First-principles data

With HSEsol, we obtain for In₂AlP₂As (112̄0) (#156) (d_slab = 4.2 Å) an electron affinity (EA) of 3.41 eV.
Calculations on rock-salt scandium mononitride (001) (#225) (d_slab = 9.0 Å) with BLYP yield an IP of 3.35 eV.
Calculations on Sb_S (4-fold site) in Ag₅PS₄Cl₂ (#38) (1-in-12 replacement) with PET-OMat-S (machine-learned potential) yield a substitutional energy of 1.42 eV.
Calculations on a (112̄0)-oriented surface of indium gallium arsenide (InGaAs₂) (#156) (d_slab = 10.5 Å) with HSE03 yield a calculated bandgap of 1.30 eV. In experiments on Ga0.5In0.5As (alloy), the band gap is 0.8 eV (polycrystal, 100 K, direct, n = 5e16 to 2.5e18 cm-3, photoconductivity).
Calculations on a (112̄0)-oriented surface of gallium aluminum antimonide (Ga₃Al₂Sb₅) (#160) (d_slab = 8.7 Å) with PBEsol yield an IP of 4.67 eV.
With PBEsol+U, we obtain for titanium tin oxide (TiSnO₄) (#14) (remark: doubtful: it includes the strain energy of another functional's geometry) an energy relative to the composition-weighted average of SnO₂ and TiO₂ in their Pa3̄ forms of 5.266 meV atom⁻¹.
Calculations on Cs₂TiBrCl₅ (#107) with PET-MAD-S 1.6+D3(BJ) (machine-learned potential) yield a C44 of 11.05 GPa and a highest Γ-point phonon frequency of the simulation cell of 326.4 cm^-1.
Calculations on neutral V_Na in Suzuki phase Na₆MnCl₈ (calculated in a cell of 30 atoms) with PBEsol yield a total spin moment m_s of the cell of 9 μ_B and a largest atomic spin magnetic moment of 3.861 μ_B.
With BLYP, we obtain for PbCdSSe (112̄0) (#160) (d_slab = 4.2 Å) an electron affinity (EA) of 3.09 eV.
With LDA, we obtain for silver thallium indium iodide (Ag₂TlInI₄) (#97) an orientationally averaged effective hole mass (harmonic average) of 0.434 m_e.
Calculations on O_N (site 1 of 4) in Ge₃Si₃N₈ (#5) (6.25% O substitution) with PBE yield a largest atomic spin magnetic moment of 0.215 μ_B.
Calculations on TiAl (P-6m2) with PBEsol yield a lattice parameter a of 2.846 Å and a unit-cell parameter c of 4.623 Å.
Calculations on a neutral Se vacancy (site 2 of 3) in a sheet of As2Se3 (30-atom cell) with PBE0@PBE (remark: doubtful) yield an electron affinity (EA) of 4.25 eV.
With PBEsol, we obtain for a (110)-oriented surface of titanium tantalum carbide (TiTaC) (#74) (d_slab = 4.3 Å) a surface energy of 2.29 J/m^2.
With rev-vdW-DF2, we obtain for a thin (001)-oriented layer of SnSe (tin monoselenide) (thickness of about 12 Å, with substitution of the outermost Se by S) a mean NN distance of 2.666 Å, an out-of-plane distance between the outermost atoms of 8.932 Å and a nearest-neighbour separation between a substitutional atom and the host film of 2.607 Å.
With WC, we obtain for intermetallic NbMo₂ (100) (#69) (d_slab = 4.8 Å) (remark: doubtful: it includes the strain energy of another functional's geometry) a surface energy of 3.43 J/m^2.
Calculations on tungsten molybdenum silicide (W₂MoSi₆) (#21) with r2SCAN (remark: doubtful: it includes the strain energy of another functional's geometry) yield a heat of formation of -0.31 eV atom⁻¹.
Calculations on MnP-type palladium monosilicide (100) (#62) (d_slab = 5.6 Å) with PBEsol yield a mean NN distance of 2.395 Å, a z_max − z_min of the slab's atomic positions of 4.426 Å and a minimum atomic pair distance r_min of 2.392 Å.
Calculations on neutral V_Ge (6-fold site) in SnGe₅N₈ (#216) (calculated in a cell of 28 atoms) with PBE (remark: doubtful) yield a total spin moment m_s of the cell of 4 μ_B.
With PBEsol, we obtain for Ge_As in Hg₂AsI (#160) (1-in-7 replacement) a lattice parameter a of 4.487 Å, a unit-cell parameter c of 22.97 Å, an average bond length at the dopant site (4 nearest neighbors) of 2.563 Å and a volumetric strain based on volume per atom of -0.036 %.
Calculations on an isolated sheet of HfTe₂ (hafnium ditelluride) (#164) (layer count 1) with PBEsol yield a work function of 4.83 eV.
With LDA, we obtain for Pb₃SeTe₂ (101̄0) (#164) (d_slab = 11.8 Å) (remark: doubtful: it includes the strain energy of another functional's geometry) a surface energy of 0.48 J/m^2.
Calculations on Ge₂STe (010) (#8) (d_slab = 8.1 Å) with PBE yield a surface energy of 0.19 J/m^2.
Calculations on quartz-type germania with LDA yield a heat of formation of -1.94 eV atom⁻¹. In experiments on GeO2 (P3221), the formation enthalpy is -131.7 kcal/mol (quartz type).